{"formula": "tantalum ditelluride (TaTe2)", "case": "freestanding sheet", "xc": "PET-OMat-S (machine-learned potential)", "average in-plane Young's modulus of the sheet [N/m]": 40.18}
{"formula": "ZnHgMg2O4", "sg": "P4/mmm", "xc": "revTPSS", "average DOS within approximately ±0.2 eV of the Fermi level [states/eV per atom]": 0.099}